First-principles data

Task: estimate the HSE06 on r²SCAN geometries result for an H atom (neighbours Ga at 1.58 Å (which has 4 O); nearest O at 2.30 and 2.60 Å) at interstitial H (charge -1; as H on metal; nearest metals Ga at 1.6 Å, In at 2.7 Å, Ga at 2.7 Å, Ga at 2.9 Å and Zn at 2.9 Å) in amorphous InGaZnO4 of low density (5.24 g/cm³) (remark: such values missed their lab check, which had only other elements; a learned potential made the glass; usually not the lowest form at this charge).
Answer: ²H NMR quadrupolar coupling parameter C_Q 0.067 MHz and η_Q 0.10